Formula & Symmetry & Case & Functional & Remark & Result \\
\hline
gas-phase fragmentation of RhOCl₂⁺ to O⁺ and neutral RhCl₂ & - & - & ωB97M-V//ωB97X-D3(BJ) & not checked against measurements; a ground state's spin is unsure & D(0 K) 6.27 eV \\
ZrO2 & Pca21 & K on Zr's site & DD-RSH-CAM & - & (0/-) charge transition level above the VBM 1.83 eV; (0/-) charge transition level below the CBM 4.63 eV; (-/3-) charge transition level above the VBM 2.30 eV; (-/3-) charge transition level below the CBM 4.16 eV \\
the gas-phase reaction SiCl3(CH2CH2CH3) + Si(OCH3)(OSiH3)3 → SiCl2(OCH3)(CH2CH2CH3) + SiCl(OSiH3)3 & - & second reactant: a molecular model of a methoxy group; surface modeled: silica & PW6B95-D3(BJ)//ωB97X-D3(BJ) & not checked against measurements & molar reaction enthalpy Δ_rH at T = 298 K -5.3 kJ/mol \\
beta-silicon nitride & P6₃/m & defect pair of a P-on-Si substitution and an O-on-N substitution, charge 0, Cs symmetry, atom: the defect's O, with 2 Si as neighbours & HSE06 at r²SCAN's lattice & - & highest local vibrational mode (LVM) frequency with only this atom allowed to move 892 1/cm \\
Σ3 (111)[1-10] symmetric tilt grain boundary (coherent twin) in fcc Al & - & - & LAK + Landauer transport & the same calculation in r2SCAN missed its lab check & ASR (area-specific resistance) 0.134 fΩ m²; average probability of electron reflection 15.5 %; ballistic Landauer conductance per unit area 1.159 ×10¹⁵ S/m² \\
adsorbed SiI₃N(C(CH₃)(NCH(CH₃)₂))(CH(CH₃)₂) on CoSi(100) (Co/Si termination) & - & - & rev-vdW-DF2 & this method missed its lab check; an adsorbate has partly split; a lower, chelated state may have been missed & binding energy to the surface (negative if bound) -2.50 eV; formation energy relative to CH₄(g), NH₃(g), SiH₄(g), HI(g) and H₂(g) 1.59 eV \\
elementary step Ti(C₂H₅)I₃* + * → TiI₃* + C₂H₅* on Al-terminated Al₃Ti(110) & - & - & rev-vdW-DF2 & this method missed its lab check; the saddle has no imaginary mode on a rigid slab & energy barrier for the surface reaction from the adsorbed initial state 0.39 eV \\
H at an interstitial site in amorphous InGaZnO₄ formed by cooling at 270 K/ps & - & E_F at the CBM, referenced to ½H₂ & HSE06 (relaxed in HSE06) & a learned potential made the glass; not checked against measurements; some of its traps are shallow in r2SCAN, and may ionise in a larger cell & standard deviation of the formation energy over sites, charge state -1 0.46 eV \\